Calculated properties

DD-PBE0 on HSE06 geometries run on anatase TiO2 (space group I41/amd), Al on Ti's site next to interstitial H, charge +1, spin 1/2, about Cs symmetry, nucleus: Al with 6 O at 1.84 to 1.98 Å, part of the defect, 1.92 Å from the atom with the most spin (remark: a lower, rearranged state exists) finished: ²⁷Al quadrupolar coupling constant = -3.04 MHz, Voronoi spin population of the atom = -0.007 electrons
RPBE on rescaled PBEsol geometries run on W(211) slab (space group Im-3m, No. 229), non-reconstructed (remark: not checked against measurements) finished: surface energy σ = 3.29 J/m² [experiment: W (Im-3m): mean surface energy 2.9 J/m² (crystal-vapor)]